crystal	case	theory	remark	log10 of the rate of crossing the barrier in s⁻¹ (from the gas at 1 Torr, per free site, 25 °C)	log10 of the rate of crossing the barrier in s⁻¹ (from the gas at 1 Torr, per free site, 250 °C)	log10 of the rate of crossing the barrier in s⁻¹ (from the gas at 1 Torr, per free site, 600 °C)	log10 of the rate constant of crossing the barrier in s⁻¹ (from the adsorbed state, 25 °C)	log10 of the rate constant of crossing the barrier in s⁻¹ (from the adsorbed state, 250 °C)	log10 of the rate constant of crossing the barrier in s⁻¹ (from the adsorbed state, 600 °C)
α-cristobalite SiO2(101) surface with 4.9 single silanols/nm²	etch step (*CH2)Si(CH3)3 + HF(g) → *CH3 + SiF(CH3)3(g) (HF breaking the last Si-C back bond), 1.63 nm² cell	transition-state theory on HSE06-D3(BJ)//r2SCAN+rVV10 with a ωB97M-V cluster correction	r2SCAN+rVV10 missed its lab check on barriers	-13.1	-6.7	-3.2	-12.2	-1.6	4.0